Calculated properties

Formula; Symmetry; System; Functional; Result
δ-AuSn; P63/mmc; uniaxial strain ∥ [0001]: -1.5%; HSE06; "density of states within about 0.2 eV of the Fermi energy 0.286 states/eV per atom; avg. Fermi velocity vF 13.26 10⁵ m/s"
Cr1 Ge1 V6; Pm-3; pressure: 9 GPa; r²SCAN; density of states within about 0.2 eV of the Fermi energy 0.735 states/eV per atom